First-principles data

We ran HSE on SrCaIr2Si2 (P4mm) and found that its calculated band gap is 0.00 eV.

When D022 VNi3 (sheared by +1.12% between the [100] and [001] axes) is calculated with r²SCAN, the calculated band gap is 0.00 eV.

When KLi2F3 (#71) (+0.8% biaxial strain parallel to (010)) is calculated with GW (G0W0@HSE06), the calculated band gap is 11.81 eV.

When SnSi5 (#119) is calculated with HSE, the calculated band gap is 0.92 eV.

When NaSrAs (#216) (fixed NaSrP cell) is calculated with LDA, the calculated band gap is 1.46 eV.

When IrGe (R-3m) is calculated with HSE, the calculated band gap is 0.00 eV. Experimentally, IrGe (phase not stated) has a band gap of 0 eV (a metal, no gap).

When SrGa2H6 (R3m) (on the lattice of RaGa2H6) is calculated with HSE06+D3(BJ), the calculated band gap is 2.70 eV.

We ran HSE on ZrTi2SSe5 (#8) (remark: doubtful) and found that its calculated band gap is 0.39 eV.